α-quartz SiO2(0001) with 9.7 F per nm², etch step (*O)2SiF2 + HF(g) + HF(g) → (*O)SiF3 + *OH + HF(g) (HF breaking the Si-O back bond, with a second HF as the proton's relay), 1.44 nm² cell / r2SCAN+rVV10 / zero-point contribution to the activation barrier measured from the adsorbed reactant: -0.06 eV / ZPE correction to ETS (referenced to the separated reactants): 0.08 eV / ΔZPE for co-adsorption of both molecules prior to reaction: 0.14 eV / zero-point energy correction to the reaction energy from separated reactants to separated products: 0.09 eV
β-Si3N4(10-10) with 4.5 NH2 and 4.5 NH per nm², etch step (*N)3Si(NH2) + H2O(g) → (*N)3Si(OH) + NH3(g) (H2O replacing NH2), 1.32 nm² cell / r2SCAN+rVV10 / zero-point contribution to the activation barrier measured from the adsorbed reactant: -0.01 eV / ZPE correction to ETS (referenced to the separated reactants): 0.08 eV / ΔE_ZPE of adsorption into the pre-reaction state: 0.09 eV / zero-point energy correction to the reaction energy from separated reactants to separated products: 0.03 eV
silicon (001)-2x1 passivated with hydrogen except at the sites involved, reaction SiH2Br2(g) → SiH2Br* + Br* (dissociative adsorption) at the two atoms of one dimer (bare Si and bare Si), 2.36 nm² supercell / r2SCAN+rVV10 / zero-point vibrational energy (ZPVE) correction to the barrier from the adsorbed state: -0.01 eV / ΔZPE‡ relative to the separated reactants: 0.00 eV / change in zero-point energy upon adsorption, before any reaction: 0.01 eV / zero-point correction to the reaction energy (from the separated reactants to the product): 0.02 eV
Si0.5Ge0.5(100)-(2×1) surface, each dimer atom capped by one H, etch step (*Ge)2SiF2 + HF(g) + H2O(g) → (*Ge)SiF3 + *GeH + H2O(g) (HF breaking the Si-Ge back bond, with H2O as the proton's relay; once the site has reacted with 1 HF), initial bond lengths at one Si site: Si–F 1.60 and 1.60 Å, Si–Ge 2.37 and 2.37 Å, cell area 1.22 nm² / r2SCAN+rVV10 (remark: one random arrangement of the alloy; the saddle covers only a later part of the step) / zero-point energy contribution to the activation energy from the adsorbed state: -0.04 eV / ZPE(TS) − ZPE(separated reactants): 0.12 eV
clean Si(001)-2×1, with one P atom in the nearest like top site that isn't bonded to the site, reaction PH3(g) → PH2* + H* (dissociative adsorption) at the two atoms of one dimer (bare Si and bare Si), 2.36 nm² cell / r2SCAN+rVV10 (remark: the adsorbed state is at another site) / ZPE contribution to the surface reaction barrier Ea, referenced to the adsorbed reactant: -0.09 eV / ZPE(adsorbed state before reaction) − ZPE(separated reactants): 0.09 eV